Relaxed structures from a DFT study of Al on Si's site at the Si core of the 30° Shockley partial in SiC (F-43m)

They can include metastable forms and reference structures, such as a clean host or a free molecule. Learned potentials proposed many of the starting structures, and made any amorphous part.

The defect in the dipole's cell (AlC288Si287, charge -1), relaxed in r2SCAN:
576
Lattice="16.4965 -15.1155 0.7512 15.6266 15.1155 -0.6638 0 0 12.3218" pbc="T T T"
C 9.608 7.229 -0.272
Si 20.346 5.342 -0.162
C 20.321 7.225 -0.173
Si 11.405 7.853 -0.189
Si 22.091 7.863 -0.229
C 11.424 9.746 -0.168
C 16.847 2.197 -0.057
Si 13.272 2.825 -0.091
Si 18.614 2.829 -0.079
C 13.222 4.71 -0.142
C 18.571 4.714 -0.124
Si 15.005 5.336 -0.121
C 14.987 7.223 -0.132
Si 16.768 7.849 -0.128
C 16.771 9.736 -0.104
Si 13.22 10.371 -0.107
Si 18.549 10.36 -0.123
C 18.569 12.247 -0.071
Si 11.667 0.3 0.041
Si 16.935 0.311 0.031
C 13.269 12.26 -0.037
Si 15.067 12.898 -0.018
C 9.973 -0.362 0.115
Si 9.987 -2.252 0.229
Si 20.635 -2.184 0.181
C 22.52 -5.334 0.318
C 24.323 -2.762 0.334
Si 8.251 -4.815 0.366
Si 24.316 -4.679 0.388
C 8.272 -2.993 0.36
C 6.46 -5.386 0.45
Si 4.705 -2.234 0.547
Si 26.154 -2.173 0.654
C 4.735 -0.336 0.658
Si 3.048 0.319 0.744
C 31.685 -0.322 0.844
Si 29.928 0.317 0.896
C 3.238 2.211 0.914
C 26.313 -0.299 0.954
Si 5.058 2.821 0.974
Si 26.521 2.886 1.124
C 5.099 4.714 1.058
C 24.796 2.315 1.174
C 26.547 4.765 1.168
Si 6.904 5.32 1.19
Si 8.708 7.874 1.241
C 7.368 -0.501 1.259
C 8.785 2.146 1.317
C 10.525 4.702 1.329
Si 23.003 5.392 1.3
C 22.978 7.268 1.287
Si 10.565 2.81 1.384
Si 21.272 2.833 1.418
C 15.903 4.71 1.427
C 21.237 4.725 1.367
Si 12.314 5.334 1.382
Si 17.68 5.337 1.417
C 12.304 7.224 1.365
C 17.658 7.223 1.408
Si 19.435 7.847 1.38
Si 14.093 7.851 1.406
C 14.106 9.741 1.432
C 19.43 9.731 1.399
Si 15.893 10.368 1.448
C 23.09 -0.311 1.493
C 14.178 2.195 1.473
C 19.501 2.205 1.458
Si 15.951 2.824 1.473
C 15.934 12.259 1.509
Si 17.72 12.894 1.497
C 12.523 -0.325 1.619
C 17.84 -0.32 1.583
Si 9 0.269 1.571
Si 14.279 0.309 1.583
Si 19.598 0.32 1.554
Si 24.732 0.543 1.583
C 14.405 -12.903 1.692
Si 16.184 -12.273 1.672
C 16.232 -10.382 1.731
Si 18.017 -9.755 1.742
Si 16.219 -4.72 1.738
C 16.171 -2.835 1.688
Si 12.608 -2.21 1.706
Si 17.941 -2.203 1.685
Si 12.685 -9.74 1.78
C 12.692 -7.856 1.797
C 18.032 -7.865 1.765
Si 14.463 -7.233 1.765
Si 19.819 -7.238 1.8
C 14.446 -5.347 1.752
C 19.811 -5.348 1.781
Si 10.887 -4.734 1.816
Si 21.598 -4.71 1.829
C 10.854 -2.851 1.78
C 21.556 -2.825 1.764
Si 7.358 -2.303 1.841
Si 23.335 -2.152 1.785
C 23.416 -7.886 1.919
Si 9.134 -7.248 1.898
C 9.124 -5.375 1.908
C 25.22 -5.332 1.965
Si 5.576 -4.764 2.008
C 5.589 -2.89 2.037
Si 27.027 -4.727 2.113
Si 5.797 0.274 2.114
C 27.068 -2.84 2.189
Si 28.883 -2.215 2.263
C 2.191 -0.326 2.277
Si 0.442 0.315 2.327
C 29.032 -0.323 2.415
Si 27.292 0.322 2.503
C 5.989 2.154 2.505
C 27.377 2.222 2.645
Si 25.648 5.39 2.733
Si 7.816 2.745 2.78
Al 23.895 2.936 2.82
C 7.813 4.664 2.767
C 23.881 4.878 2.817
Si 9.607 5.321 2.841
C 9.608 7.228 2.809
C 13.219 4.706 2.939
Si 20.349 5.343 2.914
C 14.987 7.223 2.949
C 20.324 7.229 2.908
Si 11.404 7.854 2.893
Si 22.097 7.867 2.852
C 11.421 9.748 2.914
Si 22.207 0.337 3.041
C 11.482 2.184 2.967
C 16.852 2.197 3.025
C 22.084 2.183 2.95
Si 13.266 2.819 2.992
Si 18.619 2.828 3.001
C 18.573 4.714 2.956
Si 15.004 5.335 2.96
Si 16.771 7.85 2.953
C 16.778 9.74 2.976
Si 13.216 10.372 2.975
Si 18.559 10.365 2.957
C 13.26 12.262 3.047
C 18.6 12.258 3.007
C 15.189 -0.321 3.128
C 20.472 -0.33 3.12
Si 11.584 0.302 3.134
Si 16.944 0.311 3.11
Si 15.057 12.897 3.064
C 17.062 -12.904 3.201
Si 18.856 -12.275 3.212
C 13.511 -2.839 3.245
C 18.848 -2.84 3.249
Si 15.271 -2.206 3.216
C 9.79 -0.342 3.216
Si 13.522 -12.269 3.252
C 13.567 -10.377 3.303
C 18.906 -10.384 3.283
Si 15.343 -9.752 3.281
Si 20.701 -9.762 3.339
C 15.354 -7.862 3.302
Si 11.803 -7.232 3.349
Si 17.133 -7.236 3.302
C 11.789 -5.352 3.341
C 17.118 -5.35 3.288
Si 13.552 -4.722 3.294
Si 18.899 -4.722 3.304
Si 9.943 -2.219 3.314
Si 20.623 -2.199 3.264
C 10.043 -7.852 3.409
C 20.721 -7.866 3.355
Si 22.516 -7.238 3.431
C 22.522 -5.331 3.398
C 24.332 -2.753 3.41
C 6.454 -5.37 3.534
Si 8.217 -4.736 3.453
Si 24.318 -4.675 3.466
C 8.178 -2.815 3.452
Si 4.767 -2.243 3.623
Si 26.181 -2.184 3.73
C 4.948 -0.348 3.714
Si 3.147 0.303 3.806
C 31.657 -0.323 3.93
C 26.421 -0.328 4.043
Si 29.906 0.318 3.986
Si 24.773 0.541 3.963
C 3.262 2.198 3.987
Si 5.073 2.81 4.047
C 5.105 4.709 4.131
Si 26.528 2.894 4.232
C 26.551 4.77 4.251
Si 6.906 5.319 4.266
Si 8.708 7.875 4.321
C 8.75 2.127 4.417
C 24.82 2.303 4.425
C 10.517 4.692 4.412
C 21.235 4.726 4.445
Si 23.002 5.392 4.36
C 12.303 7.221 4.445
C 22.977 7.269 4.384
Si 10.552 2.796 4.472
Si 21.263 2.833 4.475
C 15.903 4.71 4.507
Si 12.311 5.329 4.463
Si 17.68 5.336 4.496
C 17.657 7.222 4.488
Si 14.093 7.849 4.485
Si 19.434 7.846 4.459
C 14.107 9.739 4.511
C 19.428 9.728 4.483
Si 15.893 10.368 4.526
C 23.191 -0.278 4.592
Si 14.283 0.308 4.645
Si 19.586 0.318 4.639
C 14.18 2.194 4.551
C 19.497 2.203 4.555
Si 15.952 2.824 4.553
C 15.936 12.258 4.583
Si 17.723 12.895 4.568
C 12.531 -0.328 4.667
C 17.831 -0.321 4.669
C 14.399 -12.902 4.773
Si 16.18 -12.271 4.752
C 16.23 -10.38 4.811
Si 18.015 -9.752 4.823
C 18.032 -7.862 4.846
Si 14.464 -7.232 4.847
C 14.445 -5.347 4.836
Si 16.218 -4.72 4.821
C 10.855 -2.856 4.836
C 16.169 -2.836 4.772
C 21.571 -2.813 4.844
Si 12.608 -2.213 4.773
Si 17.938 -2.204 4.766
Si 8.928 0.262 4.823
Si 12.688 -9.738 4.86
C 12.693 -7.854 4.88
Si 19.82 -7.235 4.881
C 19.814 -5.344 4.862
Si 10.887 -4.738 4.882
Si 21.604 -4.704 4.909
Si 23.361 -2.136 4.869
C 23.416 -7.886 4.998
Si 9.134 -7.251 4.955
C 9.125 -5.38 4.955
C 25.219 -5.331 5.045
Si 5.573 -4.769 5.101
C 5.576 -2.899 5.15
Si 7.336 -2.296 5.102
Si 27.024 -4.726 5.198
C 27.062 -2.837 5.283
C 2.203 -0.324 5.321
Si 28.876 -2.208 5.351
Si 0.45 0.315 5.383
Si 5.72 0.291 5.367
C 29.007 -0.316 5.518
Si 27.248 0.341 5.599
C 5.957 2.179 5.603
C 7.34 -0.489 5.682
C 27.4 2.231 5.738
C 7.808 4.673 5.848
Si 25.652 5.383 5.807
Si 7.797 2.76 5.872
Si 23.905 2.896 5.895
C 23.879 4.777 5.89
Si 9.605 5.323 5.923
C 9.608 7.229 5.889
Si 22.091 7.863 5.933
C 11.498 2.185 6.045
C 22.158 2.224 6.019
C 13.223 4.71 6.019
C 18.571 4.713 6.038
Si 15.005 5.336 6.04
Si 20.345 5.342 5.99
C 14.987 7.223 6.029
C 20.321 7.225 5.989
Si 16.768 7.849 6.033
Si 11.405 7.854 5.973
C 11.425 9.747 5.994
Si 18.549 10.36 6.038
Si 22.259 0.345 6.099
C 16.847 2.196 6.109
Si 13.272 2.824 6.07
Si 18.613 2.828 6.083
C 16.771 9.736 6.057
Si 13.22 10.371 6.054
C 18.569 12.247 6.09
C 13.269 12.261 6.123
Si 15.067 12.898 6.143
C 15.172 -0.32 6.212
C 20.501 -0.305 6.183
Si 11.667 0.3 6.202
Si 16.934 0.31 6.192
C 17.066 -12.904 6.274
Si 13.534 -12.267 6.339
Si 18.861 -12.276 6.287
C 13.499 -2.836 6.327
C 18.856 -2.831 6.328
Si 15.264 -2.205 6.297
Si 20.633 -2.186 6.339
C 9.973 -0.362 6.276
C 13.571 -10.375 6.385
C 18.908 -10.384 6.358
Si 20.704 -9.767 6.415
Si 15.346 -9.75 6.362
C 15.357 -7.861 6.383
C 20.722 -7.869 6.434
Si 11.795 -7.234 6.429
Si 17.136 -7.234 6.383
C 11.776 -5.351 6.422
C 17.122 -5.347 6.368
Si 13.545 -4.722 6.374
Si 18.903 -4.717 6.384
Si 9.987 -2.253 6.39
C 10.022 -7.853 6.49
Si 22.516 -7.24 6.511
C 22.52 -5.333 6.479
Si 8.251 -4.816 6.527
Si 24.315 -4.678 6.548
C 8.272 -2.993 6.522
C 24.321 -2.76 6.494
C 6.46 -5.386 6.616
Si 4.705 -2.234 6.708
Si 26.149 -2.17 6.812
C 4.736 -0.336 6.819
Si 3.049 0.319 6.905
C 31.686 -0.322 7.004
C 26.305 -0.284 7.114
Si 29.93 0.319 7.056
C 3.239 2.211 7.074
Si 5.059 2.821 7.135
C 5.099 4.714 7.219
Si 26.524 2.892 7.295
C 26.546 4.766 7.329
C 7.368 -0.501 7.42
C 24.751 2.353 7.432
Si 6.904 5.321 7.351
Si 22.996 5.386 7.442
Si 8.709 7.875 7.402
C 8.785 2.146 7.478
Si 10.565 2.81 7.545
C 10.525 4.702 7.49
C 21.234 4.728 7.526
Si 12.314 5.334 7.543
C 12.305 7.224 7.526
C 22.981 7.258 7.456
Si 19.434 7.848 7.539
C 14.177 2.195 7.635
C 19.513 2.205 7.628
Si 15.95 2.824 7.636
Si 21.274 2.844 7.559
C 15.902 4.71 7.588
Si 17.679 5.338 7.577
C 17.657 7.223 7.569
Si 14.093 7.851 7.566
C 14.106 9.741 7.593
C 19.43 9.731 7.56
Si 15.893 10.369 7.608
C 17.843 -0.318 7.745
C 23.087 -0.309 7.651
Si 9 0.269 7.732
Si 14.278 0.309 7.744
Si 19.601 0.321 7.711
C 15.934 12.259 7.67
Si 17.72 12.894 7.657
Si 16.189 -12.272 7.833
C 16.172 -2.834 7.849
Si 17.942 -2.202 7.845
C 12.523 -0.325 7.781
Si 24.727 0.534 7.752
C 14.413 -12.902 7.855
C 16.234 -10.381 7.892
Si 18.018 -9.754 7.903
Si 12.689 -9.739 7.939
C 18.033 -7.863 7.926
Si 14.463 -7.232 7.926
C 14.446 -5.347 7.914
C 19.811 -5.346 7.942
Si 16.219 -4.719 7.899
C 10.854 -2.853 7.942
C 21.557 -2.822 7.925
Si 12.608 -2.211 7.867
Si 23.335 -2.154 7.945
C 12.691 -7.856 7.958
Si 19.82 -7.237 7.961
Si 10.886 -4.736 7.976
Si 21.599 -4.709 7.99
Si 7.358 -2.303 8.002
C 23.416 -7.885 8.08
Si 9.134 -7.25 8.056
C 9.123 -5.379 8.07
C 25.221 -5.33 8.125
Si 5.575 -4.762 8.17
C 5.588 -2.89 8.198
Si 27.027 -4.724 8.273
C 27.067 -2.833 8.348
Si 5.797 0.274 8.275
Si 28.884 -2.214 8.423
C 2.192 -0.326 8.438
Si 0.444 0.315 8.487
C 29.033 -0.322 8.575
Si 27.297 0.326 8.663
C 5.989 2.154 8.666
C 27.385 2.225 8.804
Si 7.816 2.745 8.941
C 7.813 4.665 8.928
Si 25.66 5.383 8.892
Si 23.891 2.953 8.984
C 23.874 4.806 8.976
Si 9.607 5.321 9.002
C 9.609 7.228 8.969
Si 22.095 7.866 9.012
C 11.481 2.184 9.128
C 22.162 2.227 9.103
C 13.219 4.706 9.1
C 18.573 4.715 9.117
Si 15.003 5.335 9.121
Si 20.345 5.347 9.074
C 14.987 7.223 9.109
C 20.323 7.23 9.069
Si 11.404 7.855 9.053
Si 16.77 7.851 9.113
C 11.421 9.75 9.074
C 16.777 9.74 9.137
Si 13.217 10.372 9.135
Si 18.558 10.366 9.118
Si 22.226 0.335 9.203
C 16.854 2.198 9.186
Si 13.264 2.819 9.153
Si 18.62 2.831 9.162
C 13.261 12.263 9.207
C 18.6 12.259 9.168
Si 15.058 12.897 9.225
C 15.19 -0.321 9.289
C 20.486 -0.309 9.281
Si 11.584 0.302 9.295
Si 16.945 0.312 9.271
C 17.066 -12.904 9.362
Si 13.532 -12.266 9.412
Si 18.859 -12.274 9.374
C 18.907 -10.383 9.444
Si 15.346 -9.75 9.441
C 17.121 -5.346 9.449
C 13.51 -2.84 9.406
C 18.854 -2.832 9.41
Si 15.271 -2.206 9.377
Si 20.631 -2.191 9.426
C 9.789 -0.343 9.377
C 13.569 -10.375 9.464
Si 20.702 -9.762 9.5
C 15.355 -7.861 9.462
C 20.722 -7.865 9.516
Si 11.801 -7.237 9.51
Si 17.135 -7.234 9.463
C 11.785 -5.357 9.502
Si 13.551 -4.724 9.455
Si 18.902 -4.718 9.465
Si 9.943 -2.22 9.475
C 10.031 -7.865 9.57
Si 22.517 -7.237 9.592
C 22.522 -5.329 9.559
Si 8.216 -4.737 9.613
Si 24.319 -4.674 9.628
C 8.178 -2.817 9.613
C 24.332 -2.75 9.572
C 6.454 -5.372 9.694
Si 4.767 -2.241 9.784
Si 26.181 -2.182 9.892
C 4.947 -0.348 9.875
Si 3.147 0.304 9.967
C 31.658 -0.323 10.09
Si 29.908 0.319 10.147
Si 24.776 0.532 10.116
C 3.263 2.199 10.149
C 26.423 -0.317 10.206
Si 5.074 2.811 10.209
C 5.105 4.709 10.292
Si 26.539 2.9 10.38
C 26.552 4.771 10.41
Si 6.906 5.319 10.427
C 24.782 2.347 10.485
Si 22.994 5.39 10.538
C 22.98 7.26 10.535
Si 8.709 7.875 10.482
C 8.75 2.127 10.578
Si 10.551 2.796 10.633
C 10.517 4.692 10.573
C 21.233 4.73 10.607
Si 12.311 5.329 10.623
C 12.302 7.221 10.606
C 17.656 7.222 10.649
Si 14.092 7.849 10.646
Si 19.433 7.846 10.622
C 19.427 9.728 10.644
C 14.18 2.195 10.711
C 19.51 2.206 10.707
Si 15.951 2.824 10.713
Si 21.27 2.846 10.651
C 15.903 4.71 10.668
Si 17.68 5.338 10.658
C 14.106 9.74 10.672
Si 15.893 10.368 10.687
C 15.936 12.259 10.744
Si 17.722 12.895 10.729
C 12.531 -0.328 10.828
C 17.836 -0.318 10.83
C 23.199 -0.272 10.757
Si 14.283 0.308 10.805
Si 19.591 0.322 10.804
C 14.404 -12.902 10.931
Si 16.184 -12.27 10.912
C 16.171 -2.834 10.932
Si 12.608 -2.213 10.934
Si 17.94 -2.202 10.928
C 16.231 -10.38 10.972
Si 18.016 -9.751 10.984
Si 12.692 -9.736 11.022
C 12.692 -7.854 11.04
C 18.033 -7.86 11.006
Si 14.464 -7.231 11.008
Si 19.821 -7.233 11.042
C 14.446 -5.346 10.997
C 19.815 -5.341 11.023
Si 10.887 -4.739 11.044
Si 16.219 -4.719 10.982
C 10.855 -2.857 10.996
C 21.574 -2.808 11.005
Si 23.366 -2.136 11.035
Si 8.928 0.262 10.984
Si 9.134 -7.252 11.119
C 9.124 -5.382 11.115
Si 21.605 -4.702 11.071
C 23.417 -7.886 11.159
C 25.219 -5.331 11.206
Si 5.572 -4.767 11.261
C 5.575 -2.899 11.31
Si 7.335 -2.296 11.263
Si 27.025 -4.726 11.358
C 27.063 -2.837 11.441
Si 28.878 -2.209 11.512
C 2.203 -0.324 11.482
Si 0.45 0.315 11.544
Si 5.72 0.291 11.528
C 29.011 -0.317 11.677
C 7.34 -0.488 11.842
Si 27.252 0.337 11.767
C 5.957 2.179 11.765
C 27.396 2.229 11.882
Si 7.797 2.76 12.033
Si 23.907 2.9 12.048
C 7.808 4.673 12.009
Si 25.654 5.383 11.976
C 23.88 4.78 12.05
Si 9.605 5.323 12.084
C 11.498 2.186 12.206
C 22.16 2.226 12.179
C 20.503 -0.303 12.345
Si 22.263 0.348 12.27
C 17.065 -12.904 12.436
Si 18.86 -12.276 12.448
C 15.172 -0.32 12.372
Si 13.533 -12.268 12.492
C 13.571 -10.376 12.545
C 18.908 -10.384 12.519
Si 15.346 -9.75 12.523
C 15.357 -7.861 12.543
Si 17.136 -7.234 12.543
C 17.122 -5.346 12.529
Si 13.546 -4.721 12.536
Si 18.903 -4.716 12.545
C 13.499 -2.836 12.487
C 18.857 -2.83 12.489
Si 15.264 -2.205 12.458
Si 20.704 -9.767 12.576
C 20.722 -7.869 12.595
Si 11.796 -7.233 12.592
C 11.776 -5.35 12.583
C 10.023 -7.852 12.651
Si 22.516 -7.24 12.672
